First-principles data

Compound & System & Theory & Closest C(ads)–Si(surf) contact [Å] & Internal C-O bond length of the adsorbate [Å] \\
\hline
CO(ads) on CoSi$_{2}$(111) with Si termination and a precoverage of 16.1 Si/nm² & in-plane cell area 1.12 nm² & rev-vdW-DF2 & 1.85 & 1.15 \\